formula; functional; film–substrate separation [Å]
Sr-terminated orthorhombic perovskite-type SrZrO₃(010) covered by TiN(001); r2SCAN+rVV10; 2.31
Cu(111) on Ta2O5(100) (B-type pentoxide structure); r2SCAN+rVV10; 2.02
TaN(110) (rock salt type) covered by Bi(0001); r2SCAN+rVV10; 2.59
Zn(0001) on Sr-ended SrZrO3(101) (orthorhombic perovskite structure); r2SCAN+rVV10; 2.65
rock salt-type LiCl(001) covered by Ag(001); r2SCAN+rVV10; 3.08
Ta(110) on ZrO2(−111) (baddeleyite structure); r2SCAN+rVV10; 1.41
scheelite-type LiYF₄(101) covered by TiAl(101); r2SCAN+rVV10; 1.79
Pd(001) on LaAlO3(11−20) (rhombohedral perovskite structure); r2SCAN+rVV10; 1.74